First-principles data

Crystal  Functional  Remark  Log10 of the reaction probability per collision (100 °C, high-pressure limit)  Log10 of the reaction probability per collision (200 °C, high-pressure limit)  Log10 of the reaction probability per collision (300 °C, high-pressure limit)  Log10 of the reaction probability per collision (400 °C, high-pressure limit)
the gas-phase abstraction TiBr4 + H → TiBr3 + HBr  transition-state theory with Eckart tunneling on ωB97M-V//ωB97X-D3(BJ)  not checked against measurements  -4.1  -3.5  -3.1  -2.7
protonolysis reaction Al(CH3)3 + (CH3)3CNH2 → Al((CH3)3CNH)(CH3)2 + CH4 in the gas phase  transition-state theory with Eckart tunneling on ωB97M-V//ωB97X-D3(BJ)  this method missed its lab check on rates  -7.8  -7.5  -7.2  -6.9